Calculations on a Cd atom occupying a Sc lattice site (site 2 of 5) in intermetallic Mg3Sc12Zr (P4/mmm, #123) (site fraction 1/24) with r2SCAN+SOC (remark: doubtful: it includes the strain energy of another functional's geometry) yield a substitution energy of -0.1 eV. With r²SCAN, we obtain for a Hf atom occupying a Nb lattice site (site 2 of 2) in platinum titanium niobium sulfide PtTiNb2S8 (P3m1, #156) (site fraction 1/8) (remark: doubtful: it includes the strain energy of another functional's geometry) a substitution energy of -1.6 eV. Calculations on a Co atom occupying a Mn lattice site in intermetallic VMoMn4 (F-43m, #216) (site fraction 1/16) with PET-OMat-S (machine-learned potential) yield a substitution energy of 0.1 eV. With GGA-PBEsol, we obtain for a Ta atom occupying a vanadium lattice site in calcium vanadium nitride Ca2VN3 (Cmc21, #36) (site fraction 1/6) a substitution energy of -0.5 eV.